First-principles data

| Formula | Symmetry | Case | Method | Result |
|---|---|---|---|---|
| Cs₅KBi₂ | P6̄m2, No. 187 | neutral V_Cs (next to 4 Bi and 7 Cs), 32-atom cell | r2SCAN meta-GGA | calculated widest gap near the Fermi level 0.296 eV; calculated gap between filled and empty levels 0.000 eV |
| CuInSeS | P1, No. 1 | - | HSE06 hybrid DFT | formation energy -0.6 eV per atom |